First-principles data

formula & system & theory & remark & result \\
\hline
bare TiN(100) surface & surface Ti atom (bonded to 5 N, and to N of the adsorbate; level with the adsorbate-free surface's top heavy atom; one of 4 alike) beside the adsorbed product of the step Sn(NMe2)4 → Sn(NMe2)3* + NMe2*, coverage 0.86 per nm² & r²SCAN ΔSCF on r²SCAN+rVV10 geometries & its lab check passed, but had no case like this; the product may have lower forms & core-level Ti 2p3/2 binding-energy shift (relative to the substrate's own line) 0.32 eV; initial-state part of the Ti 2p3/2 shift (relative to the substrate's own line) 0.43 eV; final-state (screening) part of the Ti 2p3/2 shift (relative to the substrate's own line) -0.11 eV \\
fluorine-terminated anatase TiO$_{2}$(101) with 5.2 terminal and 5.2 bridging F atoms per square nanometre & surface Ti atom (bonded to 2 F and 4 O, and to N of the adsorbate; 1.3 Å below the adsorbate-free surface's top heavy atom) beside intact adsorbed pyridine, coverage 0.86 per nm² & HSE06 ΔSCF on r²SCAN+rVV10 geometries & its lab check passed, but had no case like this; less sure, as electrons probably drifted into a level that the hole pulls down; less sure for a transition metal in a compound & core-level Ti 2p3/2 binding-energy shift (relative to the substrate's own line) 0.49 eV \\